First-principles data

Crystal  Symmetry  System  Method  Remark  Density of states within about 0.4 eV of the Fermi level [states/eV per atom]
Au2Ni2Pd2InGe  P3m1  1 + 1 superlattice  DFT-PBEsol  doubtful  0.782